Calculated properties

the reaction H2* → 2 H* on Ru(0001) precovered with 1.3 chd per nm² (1.59 nm² cell, chd: 1,3-cyclohexadiene) was studied in optB88-vdW//rev-vdW-DF2 (remark: the same calculation in rev-vdW-DF2 missed its lab check on clean surfaces' barriers; the search may have missed a lower arrangement of the layer; the clean surface's cell may differ in width), where its energy of the transition state less that on the clean surface, both relative to the gas equals 0.02 eV.